Calculated properties

- reaction Ru(tmm)(CO)2* → Ru(CO)2* + tmm* on Al/Ru-terminated RuAl(110), tmm: trimethylenemethane: RPBE//rev-vdW-DF2 forward activation barrier from the adsorbed reactant 0.42 eV